{"formula": "sapphire (Al2O3)", "case": "Ru_{i}, charge +1, spin 1/2, about Ci symmetry, nucleus: Al with 6 O at 1.82 to 1.99 Å, 3.73 Å from the atom with the most spin, mean of 2 alike", "xc": "hybrid DFT (HSE06)", "remark": "the isotropic part lacks core polarization", "isotropic component of the aluminum-27 hyperfine interaction [MHz]": 9.27, "²⁷Al dipolar hyperfine coupling b (A∥ = a_iso + 2b) [MHz]": 1.05}
{"formula": "regular Si-Si bond with added OH near the interface of SiO2 on Si(001) (model 2)", "case": "1.9 angstroms inside the silicon from interface 1", "xc": "hybrid DFT (HSE06)", "remark": "one site in one model; shallow levels aren't counted; a lower structure may be missing", "charge state of lowest formation energy over the whole Si band gap [e]": 1}
{"formula": "amorphous SiO2 with 4.1 F per nm²", "case": "ligand transfer F* + Ga(NMe2)3 → NMe2* + GaF(NMe2)2, which hands NMe2 to a top Si atom (originally bonded to 3 O and 1 F), 1.45 nm² cell", "xc": "RPBE//r²SCAN+rVV10", "remark": "r2SCAN+rVV10 missed its lab check on barriers; a lower path may exist; one patch of a glass that a learned potential made; the saddle may be that of another motion; the surface is metastable, as it has a lower form", "activation barrier from an intermediate [eV]": 0.88, "transition-state energy relative to the separated reactants [eV]": 1.27, "reverse barrier (from the adsorbed state) [eV]": 0.53}
{"formula": "cubic Y2O3", "sg": "Ia-3", "case": "Si_{Y}–O_{i} pair, charge +1, C1 symmetry, local vibrational mode: the 3rd highest of 5", "xc": "DFT (r2SCAN)", "fraction of the mode's kinetic energy on an O atom 1.65 Å from the defect's Si (larger fraction of 2 such atoms)": 0.37, "fractional contribution of the defect's silicon atom to the kinetic energy of the mode": 0.36, "kinetic energy distribution (KED) fraction for the more weakly contributing of 2 O atoms located 1.65 Å from the defect Si": 0.12, "fractional contribution to the kinetic energy of the mode from one oxygen atom located 1.47 Å from the defect oxygen": 0.07, "fractional contribution of the defect's oxygen atom to the kinetic energy of the mode": 0.06, "displacement angle θ relative to ⟨110⟩ (defect Si) [°]": 9}
{"formula": "gas-phase MeCp protonolysis Rh(MeCp)(1,3-cyclohexadiene) + CH3SH → Rh(CH3S)(1,3-cyclohexadiene) + MeCpH", "case": "MeCpH: 1-methylcyclopentadiene, chd: 1,3-cyclohexadiene", "xc": "ωB97X-D3(BJ)", "reaction entropy ΔSr (298 K, 1 bar) [J/(mol K)]": 20.0, "zero-point energy correction to the reaction enthalpy [kJ mol⁻¹]": 3.1}
{"formula": "an In vacancy near the interface of HfO2 on In-terminated InAs(001)", "case": "0.2 Å into the InAs from interface 2, the lower cation-terminated (001) face of InAs against HfO2, at a site bonded to 2 As + 3 O", "xc": "DFT (r2SCAN)", "remark": "one site in one model; shallow levels aren't counted; includes a wider rearrangement of the stack; the defect moves or rebonds away from this site", "stable charge state q for EF anywhere in the InAs band gap [e]": 1}
{"formula": "one S atom on free-standing monolayer h-BN with a six-atom pore (one ring) whose 6 edge atoms are each terminated by one H", "xc": "rev-vdW-DF2 on r²SCAN+rVV10 geometries", "remark": "r2SCAN+rVV10 missed the one such barrier measured; bonds of the sheet break open; the atom probably desorbs more easily than it passes; partly strain, at r2SCAN+rVV10's lattice constant", "energy barrier for passing through the sheet from the landing site [eV]": 1.92}
{"formula": "Si at the Σ11(332)[1-10] STGB in bcc W", "case": "occupying W lattice sites, 1.06 solutes per nm²", "xc": "PBEsol+SOC + Landauer transport", "remark": "the same calculation in r2SCAN missed its lab check on pure metals' clean boundaries; may not be converged", "solute contribution to the specific grain boundary resistance [fΩ m²]": -0.38, "RA [fΩ m²]": 1.58, "mean reflection coefficient for electrons [%]": 55.5, "Landauer conductance per unit area [×10¹⁵ S/m²]": 0.3503}